At the DFT-r2SCAN level, Ag3AsSe4 [Pmn21] shows a mean atomic volume of 25 Å³/atom.

At the DFT-r2SCAN level, RbHfTiN3 [Cmcm] shows a magnetization M of 0.0 μB/atom.

At the DFT-r2SCAN level, Sr16Y8Ta7SbO48 [I4/m] shows a mean atomic volume of 14 Å³/atom.

At the r²SCAN+rVV10 level, HgNi7C32O32 [R3] shows a mean atomic volume of 17 Å³/atom.

At the DFT-HSE06 level, Mg7V9O16 [P-1] shows a maximum local magnetic moment of 2.18 μB, a μ_0M of 0.11 T and an energy of the lowest non-ferromagnetic order relative to the ferromagnetic state of -276 meV per magnetic atom.

According to DFT-r2SCAN, Sr2Rh2Cu [Immm] has a modulus of rigidity (G) of 30 GPa and a Young's modulus of 78 GPa.

At the DFT-r2SCAN level, SnGe2O6 [C2/c] shows a modulus of rigidity (G) of 50 GPa and a Young's modulus of 124 GPa.

According to RPBE, the (210) surface plane of ZrPtSi [Pnma] (slab: large) has a H adsorption energy (RPBE) of -0.35 eV, a RPBE adsorption energy of CO of -1.025 eV and a H adsorption energy minus CO adsorption energy (RPBE) of 0.68 eV.